| Formula | Symmetry | Case | Theory | Remark | Result | lab value |
|---|---|---|---|---|---|---|
| wurtzite CdSe | - | - | HSE06@PBE | - | theoretical smallest direct gap 1.455 eV | band gap 1.8 eV (hexagonal) |
| YSc4N5 | C2/m | - | PET-OMAD-S (machine-learned potential) | - | lowest optical phonon at the zone centre (negative if imaginary) 179.3 cm⁻¹ | - |
| ZrSi$_2$ | #70 | (001)-oriented surface, film 8.9 angstroms in thickness | DFT-PBEsol | - | surface energy 1.9 J/m2 | - |
| Ga$_3$PAsSb | #156 | (11$\bar{2}$0)-oriented surface, film 8.1 angstroms in thickness | BLYP | - | ionization potential 4.5 eV | - |
| NaLi$_2$S$_3$ | #38 | - | DFT-PBEsol | - | formation energy -0.9 eV/atom | - |
| La$_2$O$_2$S | #12 | neutral O vacancy defect (VO), biaxial ε$_∥$ = +1.2% on (10$\bar{1}$0), 30 atoms/cell | DFT-r2SCAN | - | theoretical widest gap near the Fermi level 2.671 eV; theoretical gap between filled and empty levels 0.512 eV | - |
| ordered Mg$_{0.125}$Cd$_{0.375}$Zn$_{0.5}$O | #156 | neutral O vacancy defect (VO) (next to 3 Cd and 1 Zn), 32-atom supercell | HSE06@PBE | - | theoretical widest gap near the Fermi level 1.520 eV; theoretical gap between filled and empty levels 1.520 eV | - |
| Hf2TiSiO8 | I-4m2 | - | GW (G0W0 from PBE) | - | theoretical band gap 6.1 eV | - |
| Mo$_3$Al$_8$ | #12 | In atom occupying an Al lattice site (InAl) (site 1 of 4), on 1 of 24 sublattice sites | DFT-PBEsol | - | substitution energy 1.1 eV | - |
| Pt2Mo-type VNi$_2$ | - | (001)-oriented surface, film 11.3 angstroms in thickness | DFT-r2SCAN | doubtful: it includes the strain energy of another functional's geometry | surface energy 3.0 J/m2 | - |
| WGe$_2$ | #139 | (110)-oriented surface, film 9.4 angstroms in thickness | RPBE | doubtful: it includes the strain energy of another functional's geometry | surface energy 1.5 J/m2 | - |
| Cs$_3$KAg$_2$SbBi | #6 | - | r2SCAN+rVV10 | doubtful: it includes the strain energy of another functional's geometry | energy of mixing from K4Ag2SbBi and Cs4Ag2SbBi in the Amm2 structure 8.558 meV/atom | - |
| Cd2Hg2Mg3ZnSe8 | Cm | - | PET-MAD-S 1.6 (machine-learned potential) | - | formation energy -0.9 eV/atom | - |
| theta-Al$_2$O$_3$ | - | (100)-oriented surface, film 22.9 angstroms in thickness | HSE06@PBE | - | electron affinity 2.0 eV | Al2O3 (phase not stated): electron affinity 1.92 eV |
| beta-Zr$_2$N$_2$S | - | As atom occupying a S lattice site (AsS), on 1 of 6 sublattice sites | DFT-PBE | doubtful: it includes the strain energy of another functional's geometry | substitution energy 2.7 eV | - |
| Pt$_3$S$_2$Se$_4$ | #12 | 2D slab, 1 monolayer | PBE+D3(BJ) | - | cleavage energy 0.6 J/m2 | - |
| LiGeNO | Pca21 | - | DFT-PBEsol | - | density 4.174 g/cm³; mean distance to the nearest neighbour 1.812 Å; lattice constant a 5.405 Å; lattice constant b 6.467 Å; lattice constant c 4.989 Å; mean distance from Ge to its 4 nearest neighbours 1.836 Å | - |
| zincblende AlP | - | (110)-oriented surface, film 7.7 angstroms in thickness | DFT (LDA) | - | electron affinity 4.6 eV | - |
| Ta5NbN6 | P-62m | - | MACE-MPA-0 (machine-learned potential) | - | formation energy -1.0 eV/atom | - |
| PtNiSi$_2$ | #26 | (010)-oriented surface, film 11.6 angstroms in thickness | PET-OMat-S (machine-learned potential) | - | surface energy 1.8 J/m2 | - |
| CSi3 | P-4m2 | As substituting for C, 25% As | DFT-PBEsol | - | density of states within about 0.4 eV of the Fermi level 0.156 states/eV per atom | - |
| B2 RuAl | - | (110)-oriented surface, film 8.4 angstroms in thickness | DFT-PBEsol | - | work function 4.8 eV | - |
| GaAlAs2 | Cm | neutral As vacancy (site 2 of 6), 36-atom cell, from the pure elements | SCAN | doubtful: it includes the strain energy of another functional's geometry | formation energy 4.1 eV | - |
| Ba$_2$N | #166 | (10$\bar{1}$1)-oriented surface, film 10.1 angstroms in thickness | DFT-PBEsol | - | density of states within about 0.2 eV of the Fermi level 0.517 states/eV per atom | - |
| BNbO4 | I41/amd | - | HSE06@PBE | - | theoretical smallest direct gap 5.003 eV | - |
| CoNiSi$_2$ | #26 | (010)-oriented surface, film 5.7 angstroms in thickness | DFT-PBEsol | - | mean distance to the nearest neighbour 2.208 Å; distance between the film's outermost nuclei 4.754 Å; shortest distance between two atoms 2.177 Å | - |
| rutile GeO$_2$ | #136 | (100)-oriented surface, film 6.7 angstroms in thickness | SevenNet-0 (machine-learned potential) | - | surface energy 0.8 J/m2 | - |
| ScCuP$_2$ | #129 | - | DFT-PBE | - | lowest optical phonon at the zone centre (negative if imaginary) -128.4 cm⁻¹ | - |
| B$_4$N$_2$AsP | #1 | C atom occupying a N lattice site (CN) (site 1 of 2), 25% C doping | revPBE+D3(BJ) | - | density of states within about 0.4 eV of the Fermi level 0.071 states/eV per atom | - |
| monoclinic MnIrBr₆ | C2/c | - | DFT (LDA) | - | magnetic moment 0.5 μB/atom | - |
| ordered Zr$_{0.5}$Ti$_{0.5}$Si$_2$ | #38 | neutral Zr-on-Ti antisite (ZrTi), 30-atom supercell, referenced to the pure elements | DFT-PBEsol | doubtful: it includes the strain energy of another functional's geometry | formation energy -0.3 eV | - |
| ordered In$_{0.25}$Ga$_{0.25}$Al$_{0.5}$N | #111 | neutral In vacancy defect (VIn), 32-atom supercell | DFT-r2SCAN | - | theoretical widest gap near the Fermi level 1.025 eV; theoretical gap between filled and empty levels 0.683 eV | - |